Relaxed structures from a DFT study of Se on Si's site next to interstitial Ni in Si (Fd-3m)

They can include metastable forms and reference structures, such as a clean host or a free molecule. Learned potentials proposed many of the starting structures, and made any amorphous part.

A periodic cell (NiSeSi255, charge +2), relaxed in r2SCAN:
257
Lattice="-10.8885 10.8885 10.8885 10.8885 -10.8885 10.8885 10.8885 10.8885 -10.8885" pbc="T T T"
Ni 11.374 10.252 -8.652
Si 9.416 6.694 -6.695
Si 13.638 8.12 -5.431
Si 8.146 8.205 -5.424
Si 4.08 4.081 -4.081
Si 14.973 4.08 -4.082
Si 6.8 6.793 -4.078
Si 12.247 6.802 -4.063
Si 9.529 9.53 -4.056
Si 6.803 12.252 -4.082
Si 4.085 14.969 -4.086
Si 10.893 2.716 -2.716
Si 16.334 2.72 -2.72
Si 2.724 5.446 -2.722
Si 8.168 5.444 -2.716
Si 13.616 5.436 -2.714
Si 5.444 8.171 -2.722
Si 10.89 8.166 -2.706
Si 8.158 10.897 -2.711
Si 5.442 13.611 -2.721
Si 9.524 1.36 -1.358
Si 14.969 1.362 -1.363
Si 1.359 4.086 -1.361
Si 6.803 4.081 -1.358
Si 12.248 4.081 -1.357
Si 4.084 6.805 -1.362
Si 9.526 6.802 -1.353
Si 6.805 9.525 -1.356
Si 4.087 12.241 -1.365
Si 4.087 17.681 -1.365
Si 10.889 0 0.001
Si 16.326 -0.001 0.001
Si 2.745 2.725 -0.023
Si 8.167 2.724 0.002
Si 13.61 2.72 0.002
Si 5.444 5.446 -0.002
Si 10.889 5.442 0.004
Si 0.002 5.452 -0.002
Si 2.724 8.169 -0.002
Si 8.165 8.165 0.004
Si 5.444 10.886 0.002
Si 2.725 13.596 -0.003
Si 20.275 -1.229 1.231
Si 4.1 14.949 1.347
Si 1.461 17.564 1.261
Si 9.529 -1.361 1.361
Si 14.962 -1.357 1.36
Si 1.356 1.421 1.366
Si 6.808 1.362 1.364
Si 12.247 1.361 1.361
Si 17.666 1.387 1.352
Si 4.083 4.086 1.363
Si 9.526 4.083 1.364
Si 14.964 4.09 1.358
Si 1.361 6.811 1.36
Si 6.804 6.804 1.363
Si 12.247 6.807 1.363
Si 4.085 9.525 1.361
Si 9.526 9.526 1.363
Si 1.364 12.237 1.357
Si 6.808 12.245 1.36
Si -1.36 14.944 1.361
Si 10.888 -2.722 2.723
Si 2.78 0.023 2.686
Si 8.17 0.001 2.721
Si 13.605 0.002 2.725
Si 19.011 0.04 2.749
Si 5.446 2.728 2.72
Si 10.888 2.721 2.721
Si 16.317 2.737 2.731
Si -0.009 2.766 2.731
Si 8.166 5.445 2.722
Si 13.606 5.446 2.722
Si 2.724 5.452 2.72
Si -0.001 8.168 2.723
Si 5.446 8.167 2.722
Si 10.887 8.167 2.723
Si 2.725 10.883 2.724
Si 8.167 10.887 2.723
Si 0.001 13.589 2.721
Si 5.452 13.6 2.728
Si 2.754 16.29 2.746
Se 0.015 18.912 2.707
Si 9.527 -4.082 4.084
Si 14.963 -4.087 4.084
Si 6.811 -1.356 4.084
Si 12.247 -1.362 4.084
Si 17.666 -1.358 4.081
Si -1.36 1.386 4.081
Si 4.08 1.395 4.106
Si 9.529 1.361 4.082
Si 14.963 1.364 4.084
Si 1.361 4.11 4.093
Si 6.807 4.086 4.086
Si 12.248 4.081 4.079
Si -1.365 6.814 4.087
Si 4.086 6.808 4.083
Si 9.527 6.806 4.083
Si 1.363 9.525 4.084
Si 6.805 9.528 4.082
Si -1.363 12.237 4.085
Si 4.085 12.243 4.084
Si 1.36 14.944 4.082
Si -4.095 14.956 4.096
Si 1.491 -1.229 4.224
Si 10.888 -5.443 5.444
Si 16.326 -5.445 5.443
Si 8.168 -2.721 5.445
Si 13.607 -2.723 5.445
Si 5.441 0.002 5.438
Si 10.887 -0.002 5.443
Si 8.165 2.719 5.441
Si 13.605 2.724 5.446
Si -5.447 5.448 5.445
Si 5.445 5.446 5.443
Si 10.886 5.44 5.437
Si -2.726 8.171 5.448
Si 2.724 8.166 5.445
Si 8.165 8.167 5.442
Si 0.002 10.883 5.445
Si 5.448 10.886 5.448
Si -2.722 13.599 5.444
Si -0.027 0.04 5.488
Si 16.321 0.009 5.452
Si -2.73 2.734 5.452
Si 2.71 2.745 5.456
Si -0.006 5.459 5.452
Si 2.728 13.599 5.453
Si 0.027 16.303 5.469
Si 9.524 -6.803 6.803
Si 6.807 -4.081 6.804
Si 12.247 -4.085 6.806
Si 4.085 -1.353 6.808
Si 9.528 -1.361 6.805
Si 14.967 -1.363 6.805
Si 1.37 1.387 6.833
Si 6.804 1.362 6.803
Si 12.25 1.356 6.802
Si -1.362 4.091 6.808
Si 4.087 4.093 6.812
Si 9.528 4.079 6.799
Si -4.085 6.804 6.807
Si 1.362 6.812 6.81
Si 6.806 6.808 6.803
Si 12.254 6.797 6.791
Si -1.36 9.526 6.806
Si 4.085 9.528 6.807
Si 9.526 9.532 6.799
Si -4.085 12.243 6.806
Si 1.36 12.243 6.808
Si 6.807 12.251 6.806
Si -1.375 14.956 6.817
Si 10.891 8.16 8.14
Si 10.89 -8.16 8.164
Si 8.167 -5.442 8.166
Si 5.444 -2.726 8.167
Si 10.888 -2.722 8.165
Si 2.721 -0.001 8.173
Si 8.163 -0.003 8.162
Si 13.608 -0.002 8.166
Si -0.009 2.737 8.182
Si 5.442 2.72 8.164
Si 10.882 2.711 8.158
Si -2.724 5.448 8.169
Si 2.72 5.449 8.17
Si 8.16 5.435 8.157
Si 13.61 5.441 8.159
Si -5.445 8.169 8.166
Si 0 8.169 8.169
Si 5.443 8.163 8.166
Si -2.717 10.888 8.164
Si 2.722 10.885 8.168
Si 8.172 10.89 8.17
Si -5.44 13.613 8.162
Si 9.504 -9.494 9.531
Si 6.798 -6.795 9.523
Si 4.08 -4.079 9.53
Si 9.527 -4.08 9.524
Si 1.362 -1.357 9.537
Si 6.804 -1.36 9.526
Si 12.249 -1.363 9.525
Si -1.362 1.364 9.535
Si 4.085 1.362 9.53
Si 9.526 1.355 9.525
Si -4.08 4.08 9.525
Si 1.364 4.09 9.535
Si 6.804 4.08 9.526
Si 12.263 4.06 9.51
Si -1.357 6.804 9.527
Si 4.08 6.809 9.53
Si 9.539 6.796 9.5
Si -4.073 9.522 9.522
Si 1.359 9.529 9.529
Si 6.802 9.535 9.525
Si -6.794 12.238 9.516
Si 8.154 -8.143 10.9
Si 5.441 -5.44 10.89
Si 2.721 -2.722 10.893
Si 8.165 -2.722 10.886
Si -0.003 0.002 10.894
Si 5.442 -0.003 10.888
Si 10.886 -0.006 10.885
Si -2.724 2.724 10.893
Si 2.72 2.72 10.889
Si 8.158 2.711 10.882
Si -5.437 5.441 10.889
Si 0 5.446 10.892
Si 5.436 5.436 10.883
Si 10.865 5.402 10.856
Si 8.153 8.12 10.861
Si -8.154 8.192 10.876
Si -2.715 8.165 10.887
Si 2.717 8.167 10.89
Si -5.425 10.89 10.876
Si 9.517 -6.779 12.249
Si 6.801 -4.076 12.248
Si 9.526 -1.363 12.247
Si -4.069 6.797 12.245
Si -6.767 9.518 12.241
Si 4.081 -1.36 12.251
Si 1.361 1.361 12.252
Si 6.803 1.355 12.251
Si -1.358 4.081 12.25
Si 4.078 4.081 12.251
Si 1.359 6.807 12.252
Si 6.785 6.802 12.252
Si 8.158 -5.429 13.616
Si 5.442 -2.72 13.61
Si 2.721 0 13.61
Si 8.165 -0.006 13.608
Si 0.001 2.721 13.611
Si 5.438 2.716 13.606
Si -2.715 5.44 13.613
Si 2.718 5.442 13.61
Si 8.141 5.414 13.583
Si -5.419 8.16 13.607
Si 5.427 8.166 13.609
Si 6.802 -6.798 14.972
Si 4.083 -4.084 14.967
Si 1.361 -1.361 14.97
Si 6.804 -1.362 14.97
Si -1.361 1.361 14.97
Si 4.08 1.36 14.974
Si -4.078 4.079 14.971
Si 1.358 4.083 14.972
Si -6.778 6.796 14.959
Si 2.723 -2.724 16.325
Si 0.001 0.001 16.328
Si 5.446 -0.001 16.328
Si -2.719 2.719 16.334
Si 2.72 2.724 16.332
Si -5.435 5.435 16.338
Si 4.088 -1.367 17.683
Si 1.358 1.362 17.691
Si 2.734 0.001 19.036
Si 1.369 -1.371 20.377
Si 0.036 0.023 21.719

A periodic cell (NiSeSi255, charge +1, net moment 1 μB), relaxed in r2SCAN:
257
Lattice="-10.8885 10.8885 10.8885 10.8885 -10.8885 10.8885 10.8885 10.8885 -10.8885" pbc="T T T"
Ni 11.36 10.379 -8.638
Si 13.621 8.134 -5.446
Si 8.152 8.185 -5.431
Si 5.439 10.894 -5.44
Si 4.081 4.083 -4.083
Si 6.801 6.799 -4.079
Si 12.245 6.8 -4.076
Si 9.527 9.529 -4.069
Si 6.806 12.253 -4.084
Si 4.083 14.971 -4.084
Si 16.335 2.72 -2.72
Si 2.724 5.45 -2.726
Si 8.168 5.442 -2.72
Si 13.612 5.439 -2.72
Si 5.442 8.169 -2.72
Si 10.889 8.165 -2.715
Si 8.162 10.894 -2.717
Si 5.444 13.611 -2.722
Si 9.525 1.353 -1.351
Si 14.972 1.361 -1.36
Si 6.805 4.083 -1.359
Si 12.248 4.08 -1.359
Si 4.083 6.807 -1.361
Si 9.527 6.802 -1.358
Si 14.967 6.807 -1.362
Si 6.806 9.526 -1.36
Si 4.086 12.243 -1.365
Si 4.082 17.687 -1.361
Si 10.889 -0.004 0.006
Si 16.331 -0.001 0.004
Si 2.748 2.738 -0.026
Si 8.166 2.723 0.002
Si 13.611 2.721 0.001
Si 5.448 5.45 -0.002
Si 10.889 5.442 0.001
Si 0.001 5.453 -0.002
Si 2.722 8.168 -0.001
Si 8.168 8.167 0
Si 13.607 8.166 0.001
Si 5.446 10.886 0.001
Si 2.724 13.598 -0.002
Si 20.292 -1.211 1.24
Si 1.46 17.557 1.262
Si 9.528 -1.363 1.364
Si 14.968 -1.359 1.362
Si 1.367 1.437 1.355
Si 6.805 1.363 1.364
Si 12.249 1.361 1.362
Si 17.668 1.387 1.359
Si 4.089 4.092 1.362
Si 9.527 4.083 1.362
Si 14.962 4.092 1.359
Si 1.361 6.811 1.361
Si 6.808 6.807 1.361
Si 12.245 6.807 1.362
Si 4.085 9.526 1.361
Si 9.528 9.527 1.362
Si 1.363 12.239 1.358
Si 6.811 12.242 1.361
Si 4.1 14.948 1.353
Si 10.888 -2.722 2.724
Si 16.325 -2.723 2.721
Si 2.78 0.032 2.681
Si 8.167 0.001 2.722
Si 13.608 0.002 2.724
Si 19.015 0.042 2.745
Si 5.449 2.733 2.722
Si 10.888 2.721 2.721
Si 16.316 2.74 2.729
Si -0.007 2.767 2.729
Si 8.169 5.447 2.722
Si 13.604 5.448 2.722
Si 2.724 5.453 2.721
Si -0.001 8.168 2.723
Si 5.447 8.167 2.722
Si 10.886 8.166 2.723
Si 2.725 10.883 2.724
Si 8.17 10.885 2.724
Si 0 13.593 2.721
Si 5.454 13.596 2.726
Si 2.751 16.289 2.739
Se 0.007 18.913 2.715
Si 9.526 -4.082 4.082
Si 6.806 -1.358 4.083
Si 12.248 -1.362 4.082
Si 17.679 -1.36 4.083
Si -1.359 1.384 4.081
Si 4.08 1.392 4.096
Si 9.527 1.361 4.082
Si 14.967 1.364 4.084
Si 1.361 4.109 4.094
Si 6.81 4.089 4.084
Si 12.248 4.081 4.081
Si -1.365 6.814 4.087
Si 4.087 6.809 4.084
Si 9.528 6.806 4.084
Si 1.363 9.525 4.084
Si 6.808 9.527 4.084
Si 12.246 9.525 4.083
Si -1.362 12.239 4.084
Si 4.087 12.242 4.086
Si 1.362 14.947 4.086
Si 1.482 -1.211 4.207
Si -1.483 17.543 4.205
Si 10.888 -5.441 5.441
Si 8.165 -2.722 5.443
Si 13.61 -2.721 5.442
Si 5.436 0.002 5.437
Si 10.887 -0.003 5.44
Si -2.727 2.737 5.449
Si 8.164 2.72 5.442
Si 13.607 2.723 5.446
Si 5.446 5.446 5.444
Si 10.886 5.44 5.44
Si -2.726 8.171 5.448
Si 2.726 8.167 5.447
Si 8.167 8.167 5.445
Si 0.002 10.883 5.445
Si 5.449 10.885 5.449
Si -2.722 13.599 5.444
Si 5.448 16.325 5.447
Si -0.023 0.042 5.484
Si 2.711 2.74 5.453
Si -0.005 5.46 5.453
Si 2.727 13.597 5.452
Si 0.017 16.289 5.476
Si 9.526 -6.8 6.8
Si 6.804 -4.082 6.803
Si 12.249 -4.081 6.802
Si 4.077 -1.358 6.8
Si 9.526 -1.362 6.803
Si 14.97 -1.362 6.805
Si 1.362 1.387 6.831
Si 6.801 1.36 6.801
Si 12.249 1.354 6.8
Si -1.363 4.093 6.81
Si 4.085 4.091 6.81
Si 9.528 4.079 6.802
Si -4.086 6.806 6.807
Si 1.363 6.813 6.811
Si 6.807 6.806 6.806
Si 12.252 6.797 6.796
Si -1.36 9.526 6.807
Si 4.087 9.527 6.809
Si 9.527 9.531 6.804
Si -4.084 12.243 6.806
Si 1.361 12.241 6.81
Si 6.809 12.249 6.809
Si -1.368 14.947 6.824
Si 4.083 14.968 6.806
Si 10.892 8.16 8.149
Si 10.888 -8.156 8.162
Si 8.166 -5.442 8.165
Si 5.439 -2.724 8.163
Si 10.888 -2.721 8.163
Si 2.718 -0.001 8.167
Si 8.161 -0.003 8.161
Si 13.61 -0.002 8.165
Si -0.007 2.74 8.183
Si 5.442 2.72 8.164
Si 10.884 2.708 8.156
Si -2.725 5.449 8.17
Si 2.722 5.449 8.17
Si 8.164 5.437 8.162
Si 13.609 5.442 8.164
Si -5.445 8.167 8.167
Si 0.001 8.169 8.171
Si 5.447 8.164 8.171
Si -2.719 10.887 8.166
Si 2.724 10.884 8.17
Si 8.173 10.891 8.174
Si -5.44 13.613 8.162
Si 0.002 13.595 8.18
Si 9.514 -9.497 9.53
Si 6.801 -6.798 9.526
Si 12.248 -6.796 9.522
Si 9.526 -4.08 9.524
Si 1.36 -1.359 9.531
Si 6.801 -1.362 9.523
Si 12.249 -1.363 9.525
Si -1.363 1.364 9.532
Si 4.082 1.361 9.527
Si 9.525 1.353 9.523
Si -4.083 4.082 9.527
Si 1.363 4.093 9.537
Si 6.804 4.08 9.527
Si 12.257 4.059 9.511
Si -1.359 6.806 9.529
Si 4.083 6.807 9.531
Si 9.539 6.796 9.512
Si -4.076 9.523 9.523
Si 1.361 9.528 9.532
Si 6.81 9.53 9.533
Si -6.796 12.241 9.517
Si 8.158 -8.149 10.9
Si 5.44 -5.44 10.888
Si 8.163 -2.722 10.885
Si -0.002 0.002 10.89
Si 5.44 -0.004 10.886
Si 10.887 -0.005 10.885
Si -2.724 2.723 10.892
Si 2.72 2.721 10.888
Si 8.159 2.709 10.883
Si -5.442 5.442 10.89
Si -0.001 5.448 10.894
Si 5.441 5.439 10.887
Si 10.871 5.401 10.859
Si 8.168 8.134 10.877
Si -8.16 8.183 10.882
Si -2.718 8.165 10.889
Si 2.721 8.166 10.891
Si -5.429 10.889 10.879
Si 9.517 -6.779 12.249
Si 6.799 -4.076 12.247
Si 4.079 -1.361 12.249
Si 9.526 -1.363 12.247
Si 1.36 1.361 12.25
Si 6.8 1.353 12.249
Si 9.524 4.058 12.248
Si -4.074 6.797 12.247
Si -6.776 9.521 12.241
Si -1.359 4.081 12.25
Si 4.081 4.08 12.251
Si 1.36 6.807 12.254
Si 6.798 6.8 12.254
Si 8.157 -5.429 13.615
Si 5.44 -2.719 13.61
Si 2.716 -0.004 13.61
Si 8.165 -0.005 13.608
Si 0.001 2.721 13.611
Si 5.431 2.706 13.608
Si -2.718 5.44 13.612
Si 2.72 5.442 13.61
Si 8.134 5.401 13.593
Si -5.428 8.16 13.607
Si 6.8 -6.795 14.973
Si 4.081 -4.083 14.969
Si 6.804 -1.362 14.97
Si -1.36 1.361 14.971
Si 4.073 1.353 14.974
Si -4.08 4.078 14.971
Si 1.359 4.083 14.972
Si 6.787 4.058 14.979
Si -6.79 6.796 14.96
Si 4.08 6.802 14.972
Si 5.44 -5.439 16.335
Si 2.721 -2.723 16.329
Si 0 0.001 16.332
Si 5.444 -0.002 16.329
Si -2.72 2.72 16.334
Si 2.72 2.723 16.333
Si 5.442 5.442 16.33
Si 4.087 -1.365 17.686
Si 1.358 1.363 17.693
Si 2.731 0.001 19.04
Si 1.369 -1.368 20.386
Si 0.041 0.032 21.719

A periodic cell (NiSeSi255), relaxed in r2SCAN:
257
Lattice="-10.8885 10.8885 10.8885 10.8885 -10.8885 10.8885 10.8885 10.8885 -10.8885" pbc="T T T"
Si 10.889 10.884 -10.879
Si 9.527 9.523 -9.521
Si 8.168 10.877 -8.152
Si 9.527 6.804 -6.804
Si 6.803 9.52 -6.798
Si 12.248 9.526 -6.803
Si 9.526 12.244 -6.795
Si 6.802 14.97 -6.796
Si 10.889 5.444 -5.445
Si 8.166 8.161 -5.441
Si 13.608 8.166 -5.44
Si 5.44 10.884 -5.441
Si 10.889 10.884 -5.44
Si 8.165 13.608 -5.438
Si 5.44 16.334 -5.439
Si 9.526 4.085 -4.084
Si 14.958 4.089 -4.078
Si 6.803 6.8 -4.086
Si 12.246 6.805 -4.081
Si 9.526 9.523 -4.081
Si 6.801 12.247 -4.08
Si 4.078 14.971 -4.08
Si 5.439 2.727 -2.72
Si 10.89 2.726 -2.726
Si 16.331 2.733 -2.726
Si 8.164 5.443 -2.725
Si 13.603 5.447 -2.713
Si 5.44 8.16 -2.728
Si 10.887 8.164 -2.719
Si 8.165 10.884 -2.723
Si 5.44 13.609 -2.721
Si 2.719 16.334 -2.72
Si 4.081 1.363 -1.36
Si 9.528 1.367 -1.366
Si 14.976 1.369 -1.358
Si 6.803 4.087 -1.363
Si 12.244 4.084 -1.356
Si 4.08 6.803 -1.362
Si 9.525 6.799 -1.364
Si 6.802 9.518 -1.368
Si 4.076 12.244 -1.366
Si 9.53 12.245 -1.366
Si 20.411 1.352 -1.348
Si 1.369 4.086 -1.348
Si 17.599 3.998 -1.21
Si 5.442 0.001 -0.002
Si 10.891 0.008 -0.009
Si 16.336 0.002 -0.001
Si 2.725 2.72 0.01
Si 8.166 2.729 -0.006
Si 13.61 2.726 0.001
Si 19.072 2.698 0.041
Si 0.022 5.425 0.041
Si 5.442 5.444 0.001
Si 10.885 5.445 0.003
Si 16.303 5.466 0.045
Si 2.718 8.162 -0.001
Si 8.163 8.157 -0.008
Si 5.439 10.878 -0.012
Si 2.713 13.607 -0.009
Si 9.529 9.514 1.346
Si 6.813 12.23 1.335
Si 4.075 14.97 1.344
Si 4.08 -1.359 1.359
Si 14.973 -1.359 1.359
Si 17.691 1.348 1.38
Si 1.36 1.361 1.367
Si 6.806 1.368 1.35
Si 12.249 1.364 1.36
Si -1.357 4.078 1.387
Si 4.087 4.083 1.367
Si 9.525 4.084 1.363
Si 14.956 4.081 1.382
Si 1.373 6.807 1.38
Si 6.803 6.805 1.362
Si 12.25 6.805 1.362
Si -1.36 9.542 1.382
Si 4.08 9.525 1.359
Si 1.357 12.249 1.361
Si -1.363 14.973 1.363
Si 1.352 17.692 1.35
Si 5.438 -2.717 2.725
Si 16.33 -2.722 2.723
Si 2.722 -0.001 2.726
Si 8.169 0.01 2.704
Si 13.612 0.003 2.72
Si 0.005 2.716 2.739
Si 5.447 2.72 2.724
Si 10.887 2.723 2.722
Si 16.332 2.722 2.73
Si -2.724 5.445 2.737
Si 2.732 5.441 2.737
Si 8.165 5.445 2.724
Si 13.598 5.446 2.737
Si -0.001 8.166 2.73
Si 5.443 8.168 2.723
Si 10.889 8.166 2.72
Si -2.726 10.899 2.737
Si 2.718 10.886 2.72
Si 8.169 10.87 2.699
Si -0.002 13.611 2.722
Si 5.432 13.58 2.674
Si -2.724 16.333 2.724
Si 2.71 16.329 2.704
Si 0.001 19.05 2.724
Si 9.551 -4.012 4.053
Si 12.25 -1.364 4.077
Si 6.796 -1.335 4.065
Si 4.083 1.361 4.086
Si 9.525 1.36 4.08
Si 14.97 1.36 4.087
Si 1.365 4.083 4.093
Si 6.806 4.082 4.084
Si 12.241 4.083 4.091
Si -1.361 6.807 4.093
Si 4.089 6.806 4.091
Si 9.527 6.807 4.082
Si 14.964 6.807 4.093
Si -4.086 9.534 4.093
Si 1.361 9.528 4.087
Si 6.807 9.531 4.079
Si 4.085 12.248 4.077
Si 9.523 12.233 4.057
Si -1.362 12.257 4.091
Si 6.732 14.946 4.053
Si 1.36 14.973 4.08
Si 4.056 17.702 4.065
Si 8.184 -2.671 5.404
Si 13.6 -2.729 5.443
Si 5.444 0.002 5.449
Si 10.886 -0.004 5.437
Si 2.726 2.72 5.449
Si 8.166 2.721 5.444
Si 13.606 2.721 5.446
Si 5.448 5.444 5.448
Si 10.883 5.446 5.448
Si -2.724 8.169 5.45
Si 2.725 8.169 5.447
Si 8.166 8.169 5.441
Si 13.604 8.17 5.449
Si -5.449 10.894 5.449
Si 0 10.891 5.446
Si 5.45 10.898 5.443
Si 10.88 10.893 5.441
Si -2.726 13.615 5.448
Si 2.725 13.612 5.437
Si 8.155 13.582 5.397
Si 5.392 16.313 5.404
Si 0.001 5.444 5.45
Si 6.747 -4.026 6.633
Si 14.966 -6.803 6.804
Si 12.23 -4.087 6.803
Si 4.101 -1.38 6.807
Si 14.965 -1.369 6.802
Si 9.52 -1.349 6.811
Si 1.369 1.352 6.806
Si 6.804 1.363 6.807
Si 12.244 1.356 6.802
Si -1.359 4.079 6.809
Si 4.086 4.083 6.807
Si 9.524 4.083 6.804
Si -4.084 6.805 6.809
Si 1.363 6.808 6.808
Si 6.809 6.806 6.803
Si 12.244 6.808 6.809
Si -6.809 9.529 6.808
Si -1.361 9.531 6.808
Si 4.089 9.533 6.802
Si 9.524 9.532 6.804
Si -4.087 12.254 6.809
Si 1.364 12.253 6.802
Si 6.808 12.267 6.803
Si 10.902 -8.181 8.201
Si 13.603 -5.441 8.164
Si 5.473 -2.752 8.16
Si 10.877 -2.722 8.163
Si 2.733 -0.012 8.167
Si 8.162 0.006 8.175
Si 13.604 -0.007 8.162
Si 0.006 2.715 8.164
Si 5.445 2.723 8.169
Si 10.883 2.72 8.162
Si -2.722 5.442 8.167
Si 2.725 5.445 8.166
Si 8.166 5.445 8.163
Si -5.447 8.168 8.167
Si 0 8.169 8.168
Si 5.449 8.169 8.161
Si 10.882 8.17 8.168
Si -8.17 10.891 8.168
Si -2.725 10.891 8.168
Si 2.727 10.894 8.162
Si 8.161 10.894 8.164
Se 8.175 -5.454 8.263
Si 4.086 -4.082 9.528
Si 1.363 -1.364 9.527
Si 6.803 -1.366 9.528
Si 12.241 -1.367 9.53
Si 4.085 1.358 9.527
Si 9.525 1.365 9.532
Si -4.085 4.083 9.527
Si 1.365 4.079 9.523
Si 6.81 4.085 9.524
Si 12.242 4.081 9.522
Si -6.805 6.805 9.528
Si -1.362 6.805 9.527
Si 4.091 6.807 9.52
Si 9.522 6.806 9.525
Si -9.53 9.528 9.528
Si -4.085 9.526 9.528
Si 1.365 9.533 9.522
Si 6.807 9.529 9.527
Si 9.611 -3.99 9.678
Si 2.724 -2.722 10.889
Si 8.143 -2.693 10.933
Si 0.002 -0.003 10.885
Si 5.443 -0.003 10.889
Si 10.883 -0.001 10.89
Si -2.718 2.72 10.879
Si 2.724 2.719 10.885
Si 8.165 2.724 10.892
Si -5.441 5.447 10.89
Si 0 5.439 10.879
Si 5.452 5.446 10.881
Si 10.88 5.443 10.882
Si -8.169 8.167 10.887
Si -2.727 8.161 10.89
Si 2.732 8.171 10.876
Si 8.165 8.167 10.89
Si 1.359 1.362 12.247
Si -1.36 4.081 12.243
Si 4.095 4.081 12.234
Si 1.379 6.796 12.223
Si -1.36 9.534 12.232
Si 6.797 -4.076 12.277
Si 4.081 -1.36 12.253
Si 6.805 1.359 12.25
Si -4.087 6.808 12.265
Si 6.804 6.806 12.25
Si 5.434 -2.714 13.628
Si 2.718 0.003 13.612
Si -0.002 2.723 13.606
Si 5.443 2.72 13.609
Si -2.718 5.439 13.603
Si 2.739 5.441 13.587
Si 0.03 8.177 13.563
Si 1.376 4.086 14.946
Si 1.357 -1.358 14.973
Si 4.079 1.364 14.973
Si 6.802 4.082 14.971
Si 4.079 6.803 14.968
Ni -2.369 5.09 15.978
Si 2.716 2.729 16.329
Si 5.44 5.443 16.33
Si 0.028 5.455 16.285
Si -1.225 3.946 17.564
Si 1.357 1.364 17.689
